GeLiNO (space group Pmmn) was studied in DFT (PBEsol), where its lowest optical phonon at the zone centre (negative if imaginary) equals 182.6 cm⁻¹, its mean electronic relative permittivity equals 5.246 and its long-wavelength refractive index (mean over directions) equals 2.290.